First-principles data

Within LDA, BaSrCa4P2Sb2 (I4mm, No. 107) is found to have a formation energy per atom of -1.04 eV atom⁻¹. intermetallic PdInPb (Ima2, No. 46) was studied in LAK, where its formation energy per atom equals -0.26 eV atom⁻¹. Within SevenNet-0 (machine-learned potential), manganese boride (MnB4) (Pnnm, No. 58) is found to have a formation energy per atom of -0.33 eV atom⁻¹. hafnium tantalum niobium germanide (Hf2TaNbGe2) (Immm, No. 71) was studied in r2SCAN, where its formation energy per atom equals -0.66 eV atom⁻¹. calcium bismuth oxide (CaBi2O4) (Fdd2, No. 43) was studied in PBEsol, where its formation energy per atom equals -1.69 eV atom⁻¹. Within SevenNet-l3i5 (machine-learned potential), rubidium gallium fluoride (RbGa2F7) (Cmmm, No. 65) is found to have a formation energy per atom of -2.65 eV atom⁻¹. zirconium chromium nitride (Zr2CrN3) (Immm, No. 71) was studied in PBEsol, where its formation energy per atom equals -1.40 eV atom⁻¹. HfPt2S3Se3 (Cm) was studied in SCAN+rVV10 (remark: doubtful: it includes the strain energy of another functional's geometry), where its formation energy per atom equals -0.85 eV atom⁻¹. barium strontium indium iodide (BaSrIn2I6) (R3, No. 146) was studied in MS2 (remark: doubtful: it includes the strain energy of another functional's geometry), where its formation energy per atom equals -1.34 eV atom⁻¹. InAlSe2 (P-1) was studied in r2SCAN (remark: doubtful: it includes the strain energy of another functional's geometry), where its formation energy per atom equals -0.78 eV atom⁻¹. Within r2SCAN, intermetallic ZrTa2Nb3 (P4/mmm, No. 123) is found to have a formation energy per atom of 0.05 eV atom⁻¹. hafnium zinc oxide (Hf3ZnO) (Cmcm, No. 63) was studied in PBEsol, where its formation energy per atom equals -1.19 eV atom⁻¹.